{"formula": "Sn_3 on β-Mo2N-structured tetragonal W2N(001), bare surface", "case": "lowest-energy flat-lying configuration", "xc": "PBEsol", "remark": "the surface is metastable, as it has a lower form", "shortest intracluster Sn–Sn distance [Å]": 3.11, "closest contact with a surface N atom [Å]": 2.48, "total Bader charge of the cluster [e]": 0.01, "Σm_Hirshfeld over the cluster atoms (spin only) [Bohr magnetons]": 0.0, "E_adh, frozen free-cluster reference (positive = bound) [eV]": 8.97}
{"formula": "amorphous oxide of In and Ga in the atomic ratio 3:1", "case": "Ga atom (bonded to 4 O; 2.93 Å from the defect) at interstitial H (charge +1; as a hydroxyl; nearest metals In at 2.5 Å, In at 2.7 Å, In at 2.7 Å, Ga at 2.8 Å and Ga at 2.9 Å)", "xc": "HSE06 on r²SCAN geometries", "remark": "such values missed their lab check; a learned potential made the glass; includes a lasting rearrangement of the glass", "⁷¹Ga quadrupolar coupling constant C_Q [MHz]": 11.0}
{"formula": "dissociation of adsorbed SiBrI2 into adsorbed SiBrI and I on Si/Ti-terminated C54 TiSi2(131) (a < b < c setting)", "xc": "harmonic transition-state theory on RPBE//rev-vdW-DF2", "log₁₀ of the forward rate constant kf (s⁻¹) at 200 °C": 12.0, "log₁₀ of the forward rate constant kf (s⁻¹) at 300 °C": 12.1, "log₁₀ of the forward rate constant kf (s⁻¹) at 400 °C": 12.2}
{"formula": "loss of the CH3CH(CH3)O ligand from Ti(CH3CH(CH3)O)* to give Ti* + CH3CH(CH3)O* on the Al termination of Al3Ti(110)", "xc": "harmonic transition-state theory on rev-vdW-DF2", "remark": "this method missed its lab check on barriers; the program warned about an electronic state", "log₁₀ of the forward rate constant kf (s⁻¹) at 200 °C": 2.2, "log₁₀ of the forward rate constant kf (s⁻¹) at 300 °C": 4.0, "log₁₀ of the forward rate constant kf (s⁻¹) at 400 °C": 5.2, "log₁₀(k_−1/s⁻¹), reverse step, per site with θ = 1 for each reacting adsorbate, T = 300 °C": 10.1}
{"formula": "hexagonal AgLuSi", "sg": "P-62m", "case": "DFT-r2SCAN optimised crystal structure", "xc": "LAK + Boltzmann transport with a constant relaxation time", "remark": "the same calculation in r2SCAN missed its lab check on Hall coefficients for a constant mean free path; so anisotropic that a polycrystal's value can lie far from the mean", "295 K ordinary Hall coeff. (low field, B along a, − for electrons, + for holes) [×10⁻¹⁰ m³/C]": -45.7, "low-field ordinary Hall coefficient RH at 295 K for B ∥ c [×10⁻¹⁰ m³/C]": 62.8, "low-field ordinary Hall constant at 295 K, averaged over field directions (positive if hole-like) [×10⁻¹⁰ m³/C]": -9.57}
{"formula": "MoH(CO)3/Mo(110) adsorption system", "xc": "rev-vdW-DF2", "intramolecular Mo–O bond length of the adsorbed species [Å]": 2.19, "intramolecular Mo–H bond length of the adsorbed species [Å]": 1.94}
{"formula": "amorphous multicomponent oxide with In, Ga and Zn cations in a mole ratio of 2:3:1", "case": "Ga atom (bonded to 4 O; 2.52 Å from the defect) at an O vacancy (charge +2; the missing O was bonded to 1 In and 2 Ga; nearest metals In at 2.1 Å, Ga at 2.3 Å, Ga at 2.5 Å, Ga at 2.6 Å and Ga at 3.5 Å)", "xc": "r2SCAN", "remark": "not checked against measurements; a learned potential made the glass; without the cell's charged background, about 0.2 eV higher per unit of positive charge; with the core hole its sign may differ", "ΔEB(Ga 1s, initial state) with respect to the pristine-film Ga average [eV]": 0.27, "defect-induced initial-state shift in the Ga 1s binding energy of the same atom [eV]": 0.28}
{"formula": "the reaction Al(CH3)3* + RuCl4* → Al(CH3)3Cl* + RuCl3* on Ru(0001)", "xc": "RPBE//rev-vdW-DF2", "remark": "this method puts whole depositions too far uphill; a bond is so stretched that an adsorbate may be little more than its pieces", "reaction energy at infinite separation of the adsorbed species [eV]": -0.44}
{"formula": "zircon-type HfSiO4", "case": "Ge replacing Hf, ground-state configuration in each charge state", "xc": "DD-r²SCAN", "remark": "not checked against measurements", "lowest principal value of the force dipole tensor at defect charge q = -2, Fermi level at the top of the valence band (positive when it dilates the crystal) [eV]": 16.5, "middle principal elastic dipole moment at charge -2, Fermi level at VBM (sign convention: positive expands the crystal) [eV]": 16.5, "elastic dipole tensor, max. principal value (q = -2, EF at VBM, > 0 for expansion) [eV]": 20.1}
{"formula": "amorphous In-Ga-Zn oxide (In:Ga:Zn = 3:1:2)", "case": "In atom (bonded to 6 O; to 5 O without the defect; 3.96 Å from the defect) at an O vacancy (charge 0; the missing O was bonded to 1 In, 1 Ga and 2 Zn; nearest metals In at 1.4 Å, Zn at 1.8 Å, Zn at 2.6 Å, Ga at 3.0 Å and Ga at 3.6 Å)", "xc": "r2SCAN", "remark": "not checked against measurements; a learned potential made the glass; with the core hole its sign may differ", "ΔEB(In 1s, initial state) with respect to the pristine-film In average [eV]": 0.45, "defect-induced initial-state shift in the In 1s binding energy of the same atom [eV]": 0.21}
{"formula": "beta-Si3N4", "sg": "P63/m", "case": "Re on Si's site, net spin 1 μB at charge -4 and 2 μB at charge -5, in a metastable form at charge -4", "xc": "HISS", "remark": "one charge is never the lowest (negative U); a lower electronic state was found; an unsure charge correction", "mass-weighted displacement ΔQ between charge states -4 and -5 [amu^½ Å]": 1.26, "largest atom displacement on changing charge state, -4/-5 [Å]": 0.07}
{"formula": "the gas-phase abstraction Ir(EtCp)(chd) + OH → Ir(cyclo[C(CH2CH2)CHCHCHCH])(chd) + H2O", "case": "chd: 1,3-cyclohexadiene", "xc": "transition-state theory with Eckart tunneling on ωB97M-V//ωB97X-D3(BJ)", "remark": "not checked against measurements", "base-10 logarithm of the high-pressure-limit probability of reaction per collision at 100 °C": -3.9, "base-10 logarithm of the high-pressure-limit probability of reaction per collision at 200 °C": -4.0, "base-10 logarithm of the high-pressure-limit probability of reaction per collision at 300 °C": -4.0, "base-10 logarithm of the high-pressure-limit probability of reaction per collision at 400 °C": -4.1}
{"formula": "Bi/1H-TaS2 free-standing monolayer with one S2 double vacancy, both S atoms of a column removed (one Bi atom)", "case": "as adsorbed", "xc": "rev-vdW-DF2", "remark": "the same calculation in r2SCAN+rVV10 missed its lab check", "atom–sheet distance, measured from the sheet's mid-plane [Å]": 2.46}
{"formula": "Al-adatom-stabilized clean AlN(0001)-(2×2) surface", "case": "reaction GeH4(g) → GeH3* + H* (dissociative adsorption; GeH3 goes to the Al rest atom and H to the Al adatom) at an adatom and the nearest rest atom (bare Al and bare Al), cell cross-section 1.00 nm² parallel to the surface", "xc": "rev-vdW-DF2//r²SCAN+rVV10", "remark": "not checked against measurements", "ΔE_ads before reaction (negative if bound) [eV]": -0.46}
{"formula": "Mo monomer on bare TiC(100)", "xc": "transition-state theory on rev-vdW-DF2 with r²SCAN+rVV10's prefactor", "remark": "the same calculation in r2SCAN+rVV10 missed its lab check on barriers", "surface-diffusion hop rate per path, lowest-barrier direction, 25 °C [s⁻¹]": 0.00015, "surface-diffusion hop rate per path, lowest-barrier direction, 100 °C [s⁻¹]": 0.36, "surface-diffusion hop rate per path, lowest-barrier direction, 250 °C [s⁻¹]": 2600, "surface-diffusion hop rate per path, lowest-barrier direction, 400 °C [s⁻¹]": 350000}
{"formula": "monoclinic HfO2", "case": "S replacing O, on O bonded to 3 Hf at 2.08 Å on average, magnetization 0 μB per cell at charge +6 and 1 μB per cell at charge +5, not the lowest-energy form at charge +5", "xc": "HISS", "remark": "it has rearranged away from the named sites; the same atoms are lower as another defect; one charge is never the lowest (negative U); an unsure charge correction; such values missed their lab check", "photon energy of vertical emission on electron capture at charge +6, if radiative [eV]": 1.39, "vertical photoionisation energy for electron release from charge state +5 [eV]": 6.10}
{"formula": "amorphous multicomponent oxide with In, Ga and Zn cations in a mole ratio of 1:3:2", "case": "Zn atom (bonded to 4 O; 3.70 Å from the defect) at interstitial H (charge +1; as a hydroxyl; nearest metals Ga at 2.3 Å, Zn at 2.7 Å, In at 2.7 Å, Ga at 2.9 Å and In at 2.9 Å)", "xc": "r2SCAN", "remark": "not checked against measurements; a learned potential made the glass; without the cell's charged background, about 0.2 eV higher per unit of positive charge; with the core hole its sign may differ", "ΔEB(Zn 1s, initial state) with respect to the pristine-film Zn average [eV]": 0.52, "defect-induced initial-state shift in the Zn 1s binding energy of the same atom [eV]": -0.02}
{"formula": "the gas-phase dissociative ionization e⁻ + (SiH3)2O → SiH3⁺ + SiH3O + 2 e⁻", "xc": "CCSD(T)//ωB97X-D3(BJ)", "remark": "not checked against measurements", "minimum energy thermochemically required for the reaction at 0 K [eV]": 13.63}
{"formula": "the fourth transition state in the aqueous cleavage of the Si-N bond of Si(NH2)2-NH in the ring Si(NH2)2NH(SiH2NH) (a cluster model of silicon nitride) by acid hydrolysis with H3O⁺", "case": "3 further explicit waters, etchant at 1 mol/L, associative path; at this point: 2 H transfers", "xc": "B3LYP-D4/C-PCM", "r(Si–N_leaving) [Å]": 1.929, "magnitude of the imaginary vibrational frequency [cm⁻¹]": 896}
{"formula": "Cu vacancy on Al-terminated D513 Cu2Al3(0001)", "case": "ideal truncation of the bulk crystal", "xc": "r2SCAN", "remark": "not checked against measurements; its lowest form is Al vacancy plus Al on Cu's site; another, rearranged cut of this plane is lower; this ideal face wouldn't be stable in equilibrium", "effective formation energy at 300 °C relative to the stoichiometric bulk crystal [eV]": 1.12}
{"formula": "AlCl3/GaSb(110) adsorption system with a bare substrate", "case": "coverage 0.63 × 10¹⁴ cm⁻², molecular state", "xc": "HSE06-D3//r²SCAN+rVV10", "remark": "the same calculation in r2SCAN+rVV10 missed its lab check; counts from the monomer, though the vapour can be largely dimers", "adsorption energy (negative if bound) [eV]": -2.11}
{"formula": "clean Si(111)-2×2 with adatoms", "case": "reaction H2O(g) → OH* + H* (dissociative adsorption; OH goes to the Si adatom and H to the Si rest atom) at an adatom and the nearest rest atom (bare Si and bare Si), 1.54 nm² cell", "xc": "HSE06-D3(BJ)//r²SCAN+rVV10", "remark": "not checked against measurements", "pre-reaction adsorption energy (negative = energetically favorable) [eV]": -0.38, "reaction energy ΔEr with respect to the isolated reactants [eV]": -2.52}
{"formula": "AlCp(N(CH3)2)2(ad) → Al(N(CH3)2)2(ad) + Cp(ad) on CoAl(110) (Al/Co-terminated)", "xc": "rev-vdW-DF2", "remark": "this method missed its lab check; the program warned about an electronic state", "intrinsic activation energy of the surface step, from the adsorbed reactant [eV]": 0.48}
{"formula": "H-occupied O vacancy in amorphous Ga-Zn oxide with Ga:Zn = 1:2", "xc": "HSE06", "remark": "a learned potential made the glass; not checked against measurements; leaves out levels buried in the valence band; some of its traps are shallow in r2SCAN, and may ionise in a larger cell", "inter-site standard deviation of the occupied defect-state Kohn-Sham eigenvalue, charge -1 [eV]": 0.41}
{"formula": "reaction Ni(CH3CH(CH3)NC(CH3)NC(CH3)CH3)(iPr-amd)* → Ni(iPr-amd)* + CH3CH(CH3)NC(CH3)NC(CH3)CH3* on Ni-terminated δ-Ni2Si(100) (axes b < a < c)", "case": "iPr-amd: N,N'-diisopropylacetamidinate", "xc": "harmonic transition-state theory on RPBE//rev-vdW-DF2", "log₁₀ of the forward rate constant kf (s⁻¹) at 200 °C": 11.9, "log₁₀ of the forward rate constant kf (s⁻¹) at 300 °C": 12.0, "log₁₀ of the forward rate constant kf (s⁻¹) at 400 °C": 12.2, "log₁₀(k_−1/s⁻¹), reverse step, per site with θ = 1 for each reacting adsorbate, T = 300 °C": -0.4}
{"formula": "Si0.5Ge0.5(100), with OH on each dimer's Si and H on its Ge, on alternate sides of the row", "case": "etch step (*Ge)(*GeH)(*Si)Si(OH) + HF(g) → (*Ge)(*GeH)SiF(OH) + *SiH (HF breaking the Si-Si back bond), at the Si that starts bonded to O at 1.66, Si at 2.36, Ge at 2.40 and Ge at 2.47 Å, whose 2.36 Å bond breaks, 1.22 nm² cell", "xc": "RPBE//r²SCAN+rVV10", "remark": "r2SCAN+rVV10 missed its lab check on barriers; one random arrangement of the alloy", "activation barrier relative to the adsorbed reactants [eV]": 1.77, "ΔE‡ measured from the separated reactants [eV]": 1.41, "backward activation energy Ea,b [eV]": 1.92}
{"formula": "cubic NiSi2", "sg": "Fm-3m", "case": "free-standing (111) nanofilm (thickness 3.11 nm), 30 atomic layers thick, Si surface and Ni subsurface layers 0.78 Å apart on each side before relaxation, [10-1] transport at 300 K, resolved by projection onto atom-centered spheres", "xc": "r2SCAN", "relative contribution of atomic layer 7 from the top (silicon) to the ballistic conductance [%]": 1.8, "relative contribution of atomic layer 8 from the top (nickel) to the ballistic conductance [%]": 6.7, "relative contribution of atomic layer 9 from the top (silicon) to the ballistic conductance [%]": 2.0, "relative contribution of atomic layer 10 from the top (silicon) to the ballistic conductance [%]": 1.9, "relative contribution of atomic layer 11 from the top (nickel) to the ballistic conductance [%]": 6.6, "relative contribution of atomic layer 12 from the top (silicon) to the ballistic conductance [%]": 1.9}
{"formula": "non-crystalline Ga2O3", "case": "Ga atom (neighbours O at 1.87, 1.91, 1.96, 1.97 and 1.99 Å; nearest metal Ga at 2.87 Å; 6.83 Å from the defect) at an O vacancy holding two H (charge +1; as one H on metal and a hydroxyl; the missing O was bonded to 3 Ga; nearest metals Ga at 2.0 Å, Ga at 2.2 Å, Ga at 2.6 Å, Ga at 2.7 Å and Ga at 2.9 Å)", "xc": "r2SCAN", "remark": "not checked against measurements; a learned potential made the glass; this method's Ga and In couplings were 30 to 70% too small in two measured radicals; the isotropic part lacks core polarization; this form is never the stable one in HSE06", "isotropic average Tr(A)/3 of the ⁶⁹Ga hyperfine tensor [MHz]": 88.9, "⁶⁹Ga hyperfine tensor eigenvalue closest to zero [MHz]": 86.7, "principal value of A(⁶⁹Ga) with the second-largest magnitude [MHz]": 86.8, "principal ⁶⁹Ga hyperfine coupling constant of largest magnitude [MHz]": 93.1}
{"formula": "coherent epitaxial Co film on Cu(100)", "xc": "PBEsol", "remark": "the same calculation in r2SCAN+rVV10 missed its lab check on wetting", "formation energy per atom of monolayer 1 relative to the unstrained bulk metal (negative = wetting) [eV]": 0.73, "layer-resolved formation energy per atom, ML 2, relative to unstrained bulk metal [eV]": -0.09, "layer-resolved formation energy per atom, ML 3, relative to unstrained bulk metal [eV]": 0.09, "difference in surface energy between the 1 ML-covered and clean substrate, film atoms referenced to the bulk metal [J m-2]": 1.84, "−E_ads per atom for the first monolayer, relative to free atoms (positive = bound) [eV]": 5.09, "overlayer-to-subsurface energy difference per atom, E_sub − E_surf, for the first ML capped by one substrate layer [eV]": -0.32}
{"formula": "bare Co(0001)", "case": "O atom (bonded to O, and to Co of the surface) of intact adsorbed O2, coverage 1.19 per nm²", "xc": "r²SCAN ΔSCF on r²SCAN+rVV10 geometries", "remark": "not checked against measurements; at best metastable, as a reacted form is lower", "ΔBE(O 1s) vs. O bonded to 2 H in gas-phase H2O, after adding the work function Φ of the adsorbate-free surface [eV]": -4.95, "O 1s BE shift due to initial-state effects, relative to O with bonds to 2 H in H2O vapor, with the adsorbate-free surface's WF added [eV]": 1.67, "final-state (FS) term of the O 1s CLS (ref. O bound to 2 H in H2O gas, adsorbate-free surface WF added) [eV]": -6.62}
{"formula": "amorphous InGaZnO4", "case": "Zn atom (bonded to 5 O at 1.92 to 2.49 Å), defect-free, quenched sample 3", "xc": "LAK on r²SCAN geometries", "remark": "such values missed their lab check; a learned potential made the glass", "electric quadrupole interaction constant C_Q(⁶⁷Zn) [MHz]": -14.2}
{"formula": "an isolated pair of neutral Y and I atoms", "case": "lowest electronic state found, classical scattering by the repulsive part of the potential, I striking Y at rest, by laboratory energy", "xc": "scalar-relativistic r²SCAN", "remark": "not checked against measurements", "cross-section for nuclear stopping at an energy of 243 eV [eV Å²]": 691, "cross-section for nuclear stopping at an energy of 728 eV [eV Å²]": 1260, "cross-section for nuclear stopping at an energy of 2427 eV [eV Å²]": 2240, "cross-section for nuclear stopping at an energy of 7282 eV [eV Å²]": 3570}